Computed values

Task: estimate the r2SCAN+rVV10 result for Nb4C2PF2 (space group R3m).
Answer: signed spin polarisation of the current (majority +, minority −) 0.0 %, √⟨v_F²⟩ 5.64 10⁵ m/s, ω_p,min over all directions 0.17 eV, ρλ figure of merit 15.5 10⁻¹⁶ Ω m², best-axis ρλ product 10.4 10⁻¹⁶ Ω m² and maximum directional plasma frequency ω_p,max 5.42 eV

Q: What does DFT (r2SCAN) give for CaMgAl (space group P-62m)?
A: The solar absorptance α_s (flat surface) is 34 %, the −Re(ε)/Im(ε) at a wavelength of 532 nm is 0.70, the reflectivity R(λ = 532 nm) is 65 % and the T_vis (daylight, 10 nm thick film) is 24 %.

Experimentally, K2SnSe3 (triclinic, P-1) has a density of 3.53 g/cm³ (single crystal, calculated from X-ray cell).
Q: What does r2SCAN+rVV10 give for K2SnSe3 (space group Cmce)?
A: The crystal density is 4.10 g cm⁻³ and the cohesive energy is 3.29 eV per atom.

Q: What does r2SCAN+rVV10 give for NaGaH4 (space group Cmcm)?
A: The formation energy is -0.2 eV per atom.